First-principles data

Compound; Symmetry; System; Theory; Remark; Result
Ag2Al2SSe3; C2; (100) surface, 5.4 Å film; evGW0@r2SCAN; -; calculated band gap 4.3 eV
Hg3Zn2Te5 (100) surface; Imm2, No. 44; 6.7 Å film; GGA-PBEsol; -; calculated band gap 1.1 eV
Pd4GaAl3; R3, No. 146; -; WC; -; density of states within about 0.4 eV of the Fermi level 0.274 states/eV per atom
Mo2Co3RhCu2; C222, No. 21; -; DFT-LDA; -; calculated band gap 0.0 eV
V2Sn2S5Se3; Pm, No. 6; As at the Se position (As_Se) (site 2 of 3), 1 in 6; r2SCAN+D3(BJ); doubtful: the cells may differ in a second way, such as a distortion that only some of them made, so their differences needn't come from the stated change; "density of states within about 0.4 eV of the Fermi level 0.335 states/eV per atom; spin polarisation near the Fermi level 61.36 %"
Ge9C; R3m; Al substituting for Ge (site 8 of 9), 1 in 36; GGA-PBEsol; -; substitution energy 0.2 eV
Sc3In5; Cmmm; neutral In vacancy (site 2 of 3), 32-atom cell, In-rich; PET-MAD-S 1.6 (machine-learned potential); -; formation energy 1.7 eV
Fr2AsOF5; I4mm, No. 107; -; GGA-PBEsol; -; volume 21 Å³/atom